First-principles data

## AlBAs₂ (space group R3m, rhombohedral)
r2SCAN+D3(BJ) results
volume: 18.1 Å³ per atom

## TiTa₅Ru₆ (space group P2/m, monoclinic), under biaxial strain of -2% in the (010) plane
MACE-MPA-0 (machine-learned potential) results
volume: 15.5 Å³ per atom